Calculated properties

Task: estimate the PET-MAD-S 1.6 (machine-learned potential) result for HgMg<sub>4</sub>S<sub>3</sub>Se<sub>2</sub> (Imm2).
Answer: incompressibility 53 GPa

Task: estimate the DFT-HSE06 result for BaPdAuGa (R3m).
Answer: density of states within about 0.2 eV of the Fermi energy 0.427 states/eV per atom, avg. Fermi velocity v<sub>F</sub> 7.171 10⁵ m/s, modulus of rigidity (Hill average) 19.75 GPa, E<sub>VRH</sub> 52.97 GPa, elastic tensor component C<sub>11</sub> 99.06 GPa and elastic tensor component C<sub>12</sub> 52.82 GPa

Task: estimate the DFT (LDA) result for PtAuF<sub>4</sub> (C2/m).
Answer: average volume per atom 14.5 A^3/atom

Q: What does DFT-HSE06 give for TiNb<sub>2</sub>Ru<sub>4</sub>Al (R3m) (R3m-type order, 50% pairs of dissimilar atoms)?
A: The density of states within about 0.4 eV of the Fermi energy is 0.264 states/eV per atom.

Task: estimate the DFT-HSE06 result for CdHg4S2Se3 (Imm2).
Answer: calculated direct gap E<sub>g</sub>,dir 0.280 eV

Task: estimate the DFT (LDA) result for FeNb<sub>2</sub>S<sub>6</sub> (Cm) ([010] axis strained uniaxially by +0.8%) (remark: doubtful).
Answer: hole effective mass m<sub>h</sub>* harmonically averaged over directions 1.953 m_e

Task: estimate the MACE-MPA-0 (machine-learned potential) result for kiddcreekite Cu<sub>6</sub>SnWS<sub>8</sub>.
Answer: average volume per atom 20.1 A^3/atom

Task: estimate the MS2 result for Sn<sub>7</sub>Ge<sub>4</sub>Pb (P3m1).
Answer: density of states within about 0.4 eV of the Fermi energy 0.103 states/eV per atom

Task: estimate the DFT-r2SCAN result for Mg<sub>3</sub>VO<sub>4</sub> (Cmmm).
Answer: incompressibility 176 GPa

Q: What does DFT-r2SCAN give for Cu8Ag3 (C2/m)?
A: The ⟨d<sub>NN</sub>⟩ (Ag site, 12-fold coordination) is 2.654 angstrom.

Task: estimate the DFT-PBEsol result for InScB<sub>2</sub>N<sub>4</sub> (P3m1) (same cell size and shape as InAlB<sub>2</sub>N<sub>4</sub>).
Answer: strong optical absorption onset E<sub>onset</sub> at 10 μm⁻¹ 2.913 eV, R(589 nm) 23.65 %, index of refraction n for 589 nm light 2.891, Im(ñ) at 589 nm 0.081, index of refraction n for 193 nm light 2.527 and Im(ñ) at 193 nm 1.403

Q: What does AM05 give for Rh<sub>2</sub>MnGa (Fm-3m)?
A: The net spin moment is 1.02 μ_B/atom.

Task: estimate the DFT-r2SCAN result for In<sub>3</sub>Al<sub>2</sub>As<sub>2</sub>Sb<sub>3</sub> (R3m) (ε<sub>biax</sub> = -3% in the (0001) plane, all other strains zero).
Answer: strain-induced change in total energy 22.41 meV/atom and average in-plane stress (tensile positive) -4.218 GPa

Q: What does DFT-r2SCAN give for Mo<sub>8</sub>Cr (I4/mmm) (-2% equibiaxial strain in (001))?
A: The density of states within about 0.2 eV of the Fermi energy is 0.581 states/eV per atom and the average in-plane stress (tensile positive) is -12.15 GPa.

Q: What does r²SCAN+rVV10 give for YFeIn (C2/m) (remark: doubtful: it includes the strain energy of another functional's geometry)?
A: The enthalpy of formation is -0.19 eV/atom.

Task: estimate the DFT-PBEsol result for Mn<sub>2</sub>CoAl<sub>2</sub>B<sub>2</sub> (Cmmm).
Answer: cell length a 2.857 angstrom, length of lattice vector b 16.69 angstrom, lattice constant c 2.825 angstrom, calculated density 6.025 g/cm³ and avg. NN distance r<sub>NN</sub> 2.104 angstrom